r2SCAN+rVV10 predicts that Li$_2$Sr$_2$Ca$_2$Ge$_2$Te$_4$Se$_3$ (P1) has an energy of formation of -1.41 eV/atom.
HSE06 gives ZnGa$_2$GeN$_4$ (Pmn2$_1$) an energy of formation of -0.41 eV/atom.
r2SCAN gives Zr11N12 (P-3m1) an energy of formation of -1.90 eV/atom.
r2SCAN predicts that SrHg3Ti4O12 (R3) has an energy of formation of -2.42 eV/atom.
r2SCAN gives RaZnCl$_2$F$_2$ (Cmc2$_1$) an energy of formation of -2.69 eV/atom.
r2SCAN+rVV10 predicts that TlHg3Cd3SnAs3Se12 (R3) has an energy of formation of -0.36 eV/atom.
When BN (h-BN (graphite-like hexagonal)) is measured, the formation enthalpy is -250.6 kJ/mol (298 K, fluorine combustion calorimetry). r2SCAN predicts that BN (Amm2) has an energy of formation of -1.22 eV/atom.
r2SCAN predicts that Nb3O (R-3c) has an energy of formation of -0.97 eV/atom.